Computed values

formula  space group  case  functional  remark  result
MgHgZnS3  P3m1  -  r2SCAN+D3(BJ)  -  calculated widest gap near the Fermi level 1.368 eV; calculated gap between filled and empty levels 1.368 eV
InPd3  No. 221  point defect Cr_In, substituted fraction x = 1/8  HSE03  doubtful  net spin moment of the cell 3.133 μB